First-principles data

Compound, Symmetry, System, Theory, Volume [Å³/atom]
CsCl-type CsBr, Pm-3m, -, GGA-PBE, 39.7
Sn4Ni4CuAg7, "Pm, no. 6", +2% biaxial strain in the (010) plane, MACE-MPA-0 (machine-learned potential), 17.2